Calculated properties

compound & space group & system & theory & remark & result \\
\hline
NbMoCr$_{2}$N$_{2}$ (niobium molybdenum chromium nitride) & P4mm & - & r²SCAN & - & unit cell dimension a 2.982 Å; lattice parameter c 7.306 Å \\
MgCd$_{2}$Hg$_{2}$Te$_{5}$ (magnesium cadmium mercury telluride) & Cm & substitutional Zn impurity at the Cd site ($\mathrm{Zn_{Cd}}$) (site 2 of 2), site fraction 1/6 & r²SCAN & - & unit cell dimension a 7.990 Å; lattice parameter b 4.614 Å; lattice parameter c 18.94 Å; doped-site bond distance d$_{avg}$, averaged over the 4 nearest neighbours 2.679 Å; relative variation of the volume per atom -1.359 % \\
Co-Ni compound Co$_{4}$Ni & I4/m & - & r²SCAN & - & unit cell dimension a 5.512 Å; lattice parameter c 3.523 Å; theoretical density 9.136 g/cm³; average nearest-neighbor distance 2.459 Å; average distance between Co and its 12 nearest neighbours 2.474 Å \\
Co-Pt compound CoPt$_{4}$ & I4/mmm & - & r²SCAN & - & unit cell dimension a 2.732 Å; lattice parameter c 19.46 Å \\
BaTiNiP$_{2}$ (barium titanium nickel phosphide) & I$\bar{4}$m2 & - & r²SCAN & - & unit cell dimension a 3.935 Å; lattice parameter c 13.05 Å \\
SnPtGe (tin platinum germanide) & F$\bar{4}$3m & - & r²SCAN & - & unit cell dimension a 6.268 Å; theoretical density 10.43 g/cm³; average nearest-neighbor distance 2.714 Å; shortest interatomic distance d$_{min}$ 2.714 Å \\
Co-Pt-Pd compound CoPt$_{9}$Pd$_{2}$ & P4/mmm & - & r²SCAN & not the ground state & unit cell dimension a 3.903 Å; lattice parameter c 11.77 Å \\
As2Te3 & - & sheet & r²SCAN & - & unit cell dimension a 4.049 Å; thickness between the outermost atoms 6.910 Å \\
Y$_{4}$SiSeS$_{2}$ & P2/m & - & r²SCAN & - & unit cell dimension a 6.924 Å; lattice parameter b 4.015 Å; lattice parameter c 7.003 Å; conventional unit cell angle β 109.4 degrees \\
SnHfGe$_{2}$O$_{7}$ & C2 & - & HSE06 & - & unit cell dimension a 7.201 Å; lattice parameter b 8.765 Å; lattice parameter c 4.859 Å; conventional unit cell angle β 100.8 degrees \\
Y$_{2}$MnAuC (yttrium manganese gold carbide) & P4/mmm & substitutional B impurity at the C site ($\mathrm{B_{C}}$), site fraction 1/6 & r²SCAN & - & unit cell dimension a 4.968 Å; lattice parameter c 3.923 Å; doped-site bond distance d$_{avg}$, averaged over the 2 nearest neighbours 2.016 Å; relative variation of the volume per atom 1.161 % \\
H$_{6}$PNO$_{4}$ & I$\bar{4}$2d & substitutional Si impurity at the P site ($\mathrm{Si_{P}}$), site fraction 1/4 & r²SCAN & - & unit cell dimension a 7.480 Å; lattice parameter c 7.643 Å; doped-site bond distance d$_{avg}$, averaged over the 4 nearest neighbours 1.631 Å; relative variation of the volume per atom 4.116 % \\